Simulation summary

Mg1 S2 Se2 Zn3 [#156] / DD-RSH-CAM / calculated maximum bandgap in the neighbourhood of the Fermi energy 3.305 eV / calculated E$_{LUMO}$ − E$_{HOMO}$ 3.305 eV
Ag1 Cl3 K1 [#15], substitutional Sr on the K site (SrK), 1 in every 6 substituted / HSE06 / calculated maximum bandgap in the neighbourhood of the Fermi energy 3.001 eV / calculated E$_{LUMO}$ − E$_{HOMO}$ 0.000 eV / total spin moment m$_{s}$ of the cell 1 μ_B / largest atomic spin magnetic moment 0.298 μ_B
silica (SiO$_{2}$) [#19], substitutional Fe on the Si site (FeSi) (site 2 of 2), 1 in every 8 substituted / HSE06 (remark: doubtful) / calculated maximum bandgap in the neighbourhood of the Fermi energy 2.251 eV [experiment: undoped SiO2 (amorphous, fused silica): band gap 9.0 eV (298 K)]
Bi1 Mg7 Te8 [#115], two widely spaced dopants / PBE0 / calculated maximum bandgap in the neighbourhood of the Fermi energy 1.366 eV / total spin moment m$_{s}$ of the cell 2 μ_B / largest atomic spin magnetic moment 0.243 μ_B